{"formula": "Sb2TeSe2", "sg": "#166", "xc": "G₀W₀@r2SCAN (with r2SCAN's spin-orbit coupling added)", "calculated least direct gap by G0W0 with spin-orbit coupling [eV]": 0.14, "calculated excess of the least direct gap over the band gap by G0W0 with spin-orbit coupling [eV]": 0.00}